{"formula": "TiV2Ir", "sg": "#216", "xc": "PBEsol", "softest optical mode frequency at q = 0 (negative if unstable) [cm-1]": 209.5, "electron-phonon coupling strength λ": 0.212, "electron mean free path at 300 K [nm]": 11.09}
{"formula": "In2AlGaN2Sb2", "sg": "Pm", "xc": "HSE06", "softest optical mode frequency at q = 0 (negative if unstable) [cm-1]": 33.36}
{"formula": "Ba3SrPb2S8", "sg": "#5", "xc": "PBEsol", "softest optical mode frequency at q = 0 (negative if unstable) [cm-1]": 46.69, "⟨ε∞⟩": 6.682, "long-wavelength index of refraction (isotropic average)": 2.585}
{"formula": "SbTe5", "sg": "#10", "xc": "LDA", "softest optical mode frequency at q = 0 (negative if unstable) [cm-1]": 30.73}
{"formula": "CdB2PbO6", "sg": "#148", "case": "+2.4% (10-10) biaxial strain", "xc": "r2SCAN", "softest optical mode frequency at q = 0 (negative if unstable) [cm-1]": 109.2, "⟨ε∞⟩": 4.156, "long-wavelength index of refraction (isotropic average)": 2.039}
{"formula": "Nb7Pt", "sg": "I4/mmm", "xc": "MACE-MPA-0 (machine-learned potential)", "softest optical mode frequency at q = 0 (negative if unstable) [cm-1]": 96.76}
{"formula": "AlSb", "sg": "P42/mnm", "experiment": "AlSb (F-43m): thermal conductivity = 60 W/(m K) (298 K, undoped); AlSb (cubic, F-43m): thermal conductivity = 0.57 W/(cm K), or 57 W/(m K) (300 K)", "xc": "PBEsol", "softest optical mode frequency at q = 0 (negative if unstable) [cm-1]": 14.21, "orientation-averaged phonon thermal conductivity at 300 K [W/(m·K)]": 12.33, "in-plane (⊥ c) lattice thermal conductivity at 300 K [W/(m·K)]": 10.82, "c-axis lattice thermal conductivity at 300 K [W/(m·K)]": 15.34, "isotopically pure lattice thermal conductivity κ_pure at 300 K, averaged over x, y and z [W/(m·K)]": 12.48}
{"formula": "WMo2", "sg": "P-1", "case": "-3% biaxial strain in the (010) plane", "xc": "r2SCAN", "softest optical mode frequency at q = 0 (negative if unstable) [cm-1]": 127.5}
{"formula": "Mo3WN4", "sg": "P-6m2", "case": "-1.6% uniaxial strain along [11-20]", "xc": "PET-OMat-S (machine-learned potential)", "softest optical mode frequency at q = 0 (negative if unstable) [cm-1]": 124.5}
{"formula": "SrInCuS3", "sg": "#63", "xc": "PET-OMAD-S (machine-learned potential)", "softest optical mode frequency at q = 0 (negative if unstable) [cm-1]": 44.62}
{"formula": "WTi4", "sg": "#12", "xc": "HSE06", "softest optical mode frequency at q = 0 (negative if unstable) [cm-1]": 108.5}
{"formula": "InB4N5", "sg": "#44", "xc": "r2SCAN", "softest optical mode frequency at q = 0 (negative if unstable) [cm-1]": 161.4, "orientation-averaged phonon thermal conductivity at 300 K [W/(m·K)]": 57.19, "isotopically pure lattice thermal conductivity κ_pure at 300 K, averaged over x, y and z [W/(m·K)]": 60.29}
{"formula": "Sn2PbSi", "sg": "P3m1", "case": "at 1.5 GPa", "xc": "PBEsol", "softest optical mode frequency at q = 0 (negative if unstable) [cm-1]": 17.53}
{"formula": "SnGe", "sg": "#12", "case": "pressure: 8 GPa", "xc": "PET-OMat-S (machine-learned potential)", "softest optical mode frequency at q = 0 (negative if unstable) [cm-1]": 24.40}
{"formula": "CaGeN", "sg": "#129", "xc": "MACE-MPA-0 (machine-learned potential)", "softest optical mode frequency at q = 0 (negative if unstable) [cm-1]": 109.7}
{"formula": "hexagonal CoS", "xc": "LDA", "softest optical mode frequency at q = 0 (negative if unstable) [cm-1]": 93.97}